{"formula": "α-cristobalite SiO2(101) surface with 4.9 single silanol groups per nm²", "case": "Hf atom (in C8H22HfN3; bonded to 3 N, and to 2 O of the surface) of the adsorbed product of the step O-Hf(NEt2)3* + NH3 → O-Hf(NH2)(NEt2)2* + HNEt2 (earlier: Hf(NEt2)4 binds at O-H and loses NEt2 as HNEt2), coverage 0.61 per nm²", "xc": "PBEsol ΔSCF on r²SCAN+rVV10 geometries", "remark": "not checked against measurements; the product may have lower forms; less sure for a transition metal in a compound", "core-level Hf 4f7/2 binding-energy shift (relative to Hf bonded to 4 N in gaseous Hf(NEt2)4) [eV]": 0.91}
{"formula": "reaction SiCl2F* → SiClF* + Cl* on Ru/Si-terminated CsCl-type RuSi(110)", "xc": "harmonic transition-state theory on optB88-vdW//rev-vdW-DF2", "remark": "the same calculation in rev-vdW-DF2 missed its lab check on barriers; the saddle is mainly another motion than the bond's breaking", "log10 of the forward rate constant in s⁻¹ at 200 °C": 3.8, "log10 of the forward rate constant in s⁻¹ at 300 °C": 5.4, "log10 of the forward rate constant in s⁻¹ at 400 °C": 6.6, "log₁₀(k_−1/s⁻¹), reverse step, per site with θ = 1 for each reacting adsorbate, T = 300 °C": 8.9}
{"formula": "RhHCl2(a) → RhCl2(a) + H(a) on the Rh(111) facet", "xc": "optB88-vdW//rev-vdW-DF2", "remark": "this method puts whole depositions too far uphill", "ΔrE for separately adsorbed species [eV]": -0.14}
{"formula": "Lu-doped wurtzite Al0.83Sc0.17N with Lu on 8.33% of cation sites", "case": "stress-free, one quasi-random Al36Sc8Lu4N48 cell, uniform polarization reversal through the layered hexagonal structure", "xc": "GGA-PBEsol", "remark": "the same calculation in r2SCAN+rVV10 missed its lab check; real films switch at far lower fields", "theoretical intrinsic coercivity from the steepest slope of the polarization-reversal path, forward [MV/cm]": 15.0, "homogeneous-switching coercive field from the path's steepest slope, backward [MV/cm]": 14.8}
{"formula": "(Zn, Nb) co-doped layered hexagonal GaN with 16.7% Zn and 8.33% Nb on the cation sites, layers held flat", "case": "stress-free, one quasi-random Ga36Zn8Nb4N48 cell", "xc": "r²SCAN+rVV10", "mean qB(Ga) [e]": 1.70, "mean qB(Zn) [e]": 1.14, "mean qB(Nb) [e]": 2.39, "mean qB(N) [e]": -1.66}
{"formula": "gas-phase DEA reaction C6F6 + e⁻ → C6F5 + F⁻", "case": "parent molecule: hexafluorobenzene", "xc": "PBE0-D3(BJ)//ωB97X-D3(BJ)", "remark": "not checked against measurements", "0 K thermochemical threshold energy [eV]": 1.94}
{"formula": "pristine Ru(0001)", "case": "reaction HfCl4 → HfCl3* + Cl* at a full inhibitor layer of diethyl disulfide (bound by Et2S2 → 2 C2H5S*; 2.5 per nm²), 1.57 nm² cell, gas at 10 Pa", "xc": "transition-state theory on optB88-vdW//r²SCAN+rVV10", "remark": "not checked against measurements; the inhibitors move aside, over an unknown barrier; the top may be a constrained point on the way into the layer; with estimated vibrations", "Arrhenius activation energy Ea with the adsorbed state as initial state, T = 250 °C [eV]": 0.70, "log10 of the surface reaction rate constant relative to the adsorbed state, k in s⁻¹, T = 250 °C": 6.3, "lg(k_rev/s⁻¹), T = 250 °C": 1.7, "log10(forward TOF / s⁻¹) at 250 °C, without the back reaction": -1.6}
{"formula": "SiH2I2* → SiH2I* + I* on the Si-terminated CoSi2(111) surface", "xc": "r²SCAN+rVV10//rev-vdW-DF2", "remark": "the same calculation in rev-vdW-DF2 missed its lab check", "Ea from the adsorbed reactant [eV]": 0.24, "transition-state level on the energy profile, with the gas-phase reactant as zero [eV]": -0.29}
{"formula": "bare W(110)", "case": "reaction BuCN → C5H8N* + H* (by C-H scission; BuCN = pentanenitrile), 1.13 nm² cell", "xc": "r²SCAN+rVV10", "remark": "this method missed its lab check on barriers", "barrier height measured from the adsorbed state [eV]": 0.77, "transition-state energy relative to the separated reactants [eV]": -3.37}
{"formula": "a-Si3N4 surface bearing 4.3 NH2 groups and 4.3 NH groups per nm²", "case": "reaction N-H* + Ru(EtCp)2 → N-Ru(EtCp)* + EtCpH (Ru(EtCp)2 = bis(ethylcyclopentadienyl)ruthenium) at a full inhibitor layer of methanesulfonic acid (bound by MeSO3H + NH2* → CH3SO3* + NH3; 3.4 per nm²), less one molecule per cell,, 1.16 nm² cell", "xc": "r²SCAN+rVV10", "remark": "not checked against measurements; its edge-sharing tetrahedra may be unusually reactive; one patch of a glass that a learned potential made; the separated products may be too high; the slab has a lower form", "overall reaction energy, separated reactants to separated products [eV]": 2.38}
{"formula": "HCl adsorbed on Co(0001), with a full layer of H in fcc hollows", "case": "coverage 1.19 per nm², intact", "xc": "r²SCAN+rVV10", "min. nonbonded d(H···Co), H in adsorbate, Co in surface [Å]": 3.01, "largest-magnitude change in Cl-H bond length on adsorption (signed) [Å]": 0.007}
{"formula": "HfO2, tetragonal, S.G. P42/nmc, 3.12% of cation sites occupied by C", "case": "stress-free, one quasi-random Hf31CO64 cell", "xc": "HSE", "remark": "the same calculation in r2SCAN+rVV10 missed its lab check; the tetragonal cell is distorted, and is tetragonal only on average", "mean static k value at fixed strain": 28.6, "lowest principal static dielectric constant at constant strain": 18.9, "intermediate principal static dielectric constant at constant strain": 30.6, "largest eigenvalue of the static dielectric tensor at fixed strain": 36.3}
{"formula": "bilayer of WSSe (S-W-Se from the bottom) on MoSe2 sliding from AbA BcB to AbA CaC stacking", "case": "sites lettered from the bottom, anions in capitals, strained to a common lattice", "xc": "optB86b-vdW", "remark": "not checked against measurements", "in-plane lattice parameter a [Å]": 3.259, "change in the electrostatic potential discontinuity, top-side minus bottom-side vacuum [mV]": 121.9, "half the magnitude of the change in 2D out-of-plane polarization on switching [pC/m]": 0.540}
{"formula": "Cu2O(100) with bridging OH at an areal density of 5.6/nm², standing in for copper's native oxide", "case": "reaction [C2H3O2]* + Ru(tmm)(CO)3 → [C2H3O2]Ru(tmm)(CO)2* + CO (Ru(tmm)(CO)3 = tricarbonyl(trimethylenemethane)ruthenium) at a full inhibitor layer of acetic acid (bound by AcOH + OH* → C2H3O2* + H2O; 5.6 per nm²), 1.43 nm² cell, gas at 10 Pa", "xc": "transition-state theory on optB88-vdW//r²SCAN+rVV10", "remark": "not checked against measurements; an unconfirmed saddle; with estimated vibrations", "Arrhenius activation energy Ea with the adsorbed state as initial state, T = 250 °C [eV]": 1.81, "log10 of the surface reaction rate constant relative to the adsorbed state, k in s⁻¹, T = 250 °C": -5.0, "lg(k_rev/s⁻¹), T = 250 °C": 6.6, "log10 of the probability of reaction per gas-surface collision at 250 °C": -18.2}
{"formula": "amorphous In-Zn oxide (In:Zn = 1:1)", "case": "In atom (bonded to 6 O; 3.43 Å from the defect) at interstitial H (charge -1; as a hydroxyl; nearest metals In at 2.7 Å, In at 2.7 Å, In at 2.9 Å, In at 3.1 Å and Zn at 3.1 Å)", "xc": "HSE06 on r²SCAN geometries", "remark": "such values missed their lab check, which had only other elements; a learned potential made the glass; it may ionize in a larger cell; metals trap two of the electrons, and in HSE06 such forms are almost never as stable as charge +1; includes a lasting rearrangement of the glass", "¹¹⁵In C_Q [MHz]": 157}
{"formula": "aqueous cleavage of the Si-O bond of Si(OH)2(O⁻)-OSiH3 (a cluster model of SiO2 in an alkali) by HF2⁻", "case": "3 further explicit waters, etchant at 1 mol/L, associative path", "xc": "PBE0-D3(BJ)/SMD//B3LYP-D4", "remark": "this method missed its lab check; continuum solvation is poor at so high a charge", "Gibbs free energy of the reactant complex relative to the separated reactants at 25 °C [kJ/mol]": -36.9, "free energy of the Si–F bond-forming transition state TS1 relative to the isolated reactants at 25 °C [kJ/mol]": 11.1, "ΔGIM relative to the sum of the isolated reactants (adduct intermediate, T = 25 °C) [kJ/mol]": -4.4, "Gibbs free energy of TS2 (Si–O bond cleavage) relative to the separated reactants at 25 °C [kJ/mol]": 27.0, "relative free energy of the product complex (PC) at 25 °C, with the sum of the isolated reactants set to zero [kJ/mol]": -23.5}
{"formula": "HCO* on Mo(110) with C5H5 preadsorbed at 2.3 nm⁻²", "case": "1.75 nm² cell", "xc": "rev-vdW-DF2", "sum of net atomic Bader charges over the adsorbate [e]": -1.21, "ΔWF on adsorption [eV]": 0.11, "highest unscaled harmonic adsorbate frequency ω_max [cm^-1]": 2883}
{"formula": "TiAl3", "sg": "I4/mmm", "case": "substitutional Mo on the Al site, the lowest of the inequivalent sites", "xc": "r²SCAN", "Bader charge on Mo [e]": -1.04, "magnetic moment on the Mo atom [μ_B]": 0.0, "relaxation volume ΔV_rel [Å3]": -0.3, "shortest Mo-Ti interatomic distance [Å]": 2.73, "shortest Mo-Al interatomic distance [Å]": 2.85}
{"formula": "single gas-phase pair of neutral P and Ba atoms", "case": "lowest electronic state found, relative to the separate atoms", "xc": "scalar-relativistic ωB97M-V", "remark": "not checked against measurements", "two-body interaction energy at 2 Å separation [eV]": 1.012, "two-body interaction energy at 2.2 Å separation [eV]": -0.933, "two-body interaction energy at 2.4 Å separation [eV]": -1.692}
{"formula": "loss of H⁺ from [Cd(OH)3(H2O)]⁻ to give [Cd(OH)4]²⁻ in aqueous solution", "xc": "LC-ωPBE-D3(BJ)/SMD//B3LYP-D4 with no outer waters and a literature proton hydration energy", "remark": "the same calculation in ωB97M-V/SMD missed its lab check; the method's mean absolute error on like measurements is 4.1 log units; a structure keeps a stray imaginary mode", "acid dissociation exponent at 25 °C": 19.1}
{"formula": "amorphous Al2O3 with 7.2 OH/nm²", "case": "reaction aniline → NHPh* + H* (by N-H scission), 1.11 nm² cell", "xc": "r²SCAN+rVV10", "remark": "one patch of a glass that a learned potential made; other bonds change too; the slab has a lower form", "H–O separation at the saddle point for the bond that forms [Å]": 1.12, "N–Al separation at the saddle point for the bond that forms [Å]": 1.97, "dTS(N–H) of the bond cleaved in the reaction [Å]": 1.44, "lower limit of the transition-state imaginary frequency [cm^-1]": 598}
{"formula": "single gas-phase pair of neutral Ni and Ga atoms", "case": "lowest electronic state found, head-on collision, by centre-of-mass energy", "xc": "scalar-relativistic PBE0", "remark": "not checked against measurements", "distance of closest approach r0 at E = 1000 eV [Å]": 0.546, "distance of closest approach r0 at E = 3000 eV [Å]": 0.3861}
{"formula": "monoclinic HfO2", "sg": "P21/c", "case": "substitutional As on the O site, on the O site with 4 Hf neighbours at a mean 2.20 Å, net spin 0 μB at charge +5 and 1 μB at charge +4, in a metastable form at charge +5", "xc": "DD-r²SCAN", "remark": "it has rearranged away from the named sites; one charge is never the lowest (negative U); an unsure charge correction; from an extrapolated curve; such barriers missed their lab check, and real ones can be far lower", "electron capture barrier Eb (classical, CCD, initial charge state q = +5) [eV]": 0.54}
{"formula": "gas-phase reaction InCl2(acac) → InCl(acac) + Cl", "case": "acac: acetylacetonato", "xc": "CCSD(T)//PBE0-D3(BJ)", "remark": "not checked against measurements", "bond strength as the dissociation enthalpy at T = 298 K [kJ/mol]": 384.5}
{"formula": "single gas-phase pair of neutral Xe and Pt atoms", "case": "lowest electronic state found, relative to the separate atoms", "xc": "scalar-relativistic LDA", "remark": "not checked against measurements", "two-body interaction energy at 0.4 Å separation [eV]": 8883.1, "two-body interaction energy at 0.45 Å separation [eV]": 6196.4, "two-body interaction energy at 0.5 Å separation [eV]": 4478.6, "two-body interaction energy at 0.6 Å separation [eV]": 2499.7, "two-body interaction energy at 0.7 Å separation [eV]": 1443.6, "two-body interaction energy at 0.8 Å separation [eV]": 864.2}
{"formula": "zinc-blende GaSb", "sg": "F-43m", "case": "substitutional B on the Sb site, charge -2, no free-carrier scattering, 1e20 defects/cm³, 300 K, relaxation-time approximation", "xc": "r²SCAN + T-matrix and Boltzmann transport", "remark": "this method missed its lab check on dopants that give free carriers; the defect's scattering is probably a little low", "phonon frequency at 50% cumulative lattice thermal conductivity [THz]": 1.0, "phonon mean free path at 50% cumulative thermal conductivity [nm]": 540}
{"formula": "gas-phase electron-impact dissociative ionization WCl2(NH2) + e⁻ → Cl⁺ + WCl(NH2) + 2e⁻", "xc": "B2GP-PLYP-D3(BJ)//ωB97X-D3(BJ)", "remark": "not checked against measurements; a ground state's spin is unsure", "0 K thermochemical threshold energy [eV]": 17.56}
{"formula": "C11b MoSi2(110) / 4 atomic planes of bcc Ta(110) / C11b MoSi2(110) junction", "case": "listed from the bottom up, matched at 3:7:3 surface cells, strained by up to 2.1%, each crystal's close-packed rows turned from the last one's by 6° then 6°", "xc": "PBEsol + Landauer transport", "remark": "the same calculation in r2SCAN missed its lab check on sharp joins of pure metals; an idealized interface; sensitive to the cell, as the crystal has few channels", "resistance–area product (RA) [fΩ m²]": 10.0, "mean electron reflectivity [%]": 54.6, "Landauer conductance per unit cross-sectional area [×10¹⁵ S/m²]": 0.05456}
{"formula": "gas-phase dissociation SnMeI3⁺ → SnI3 + CH3⁺", "xc": "ωB97M-V//ωB97X-D3(BJ)", "remark": "not checked against measurements", "dissociation energy at 0 K [eV]": 3.43}
{"formula": "rhombohedral Sb2Te3", "sg": "R-3m", "case": "Ta on Sb's site", "xc": "r²SCAN+rVV10 with HSE06 band edges", "remark": "a further charge may be stable; this method missed its lab check", "max. stable charge state q [e]": 2, "lowest charge state that is stable [e]": 0.00}
{"formula": "rutile SnO2", "sg": "P42/mnm", "case": "Mg on Sn's site, in its lowest form at each charge", "xc": "HSE", "remark": "not checked against measurements", "V_rel (q = -1, EF = VBM) [Å3]": 2.0, "relaxation volume ΔV_rel of the -1 charge state, Fermi energy at the conduction band edge [Å3]": -6.8}
{"formula": "the reaction Al(CH3CH(CH2)CH3)(CH2CHCH2)* → Al(CH3CH(CH2)CH3)* + CH2CHCH2* on Al/Ir-terminated IrAl(110)", "xc": "RPBE//rev-vdW-DF2", "remark": "this method puts whole depositions too far uphill", "ΔrE for separately adsorbed species [eV]": -0.72}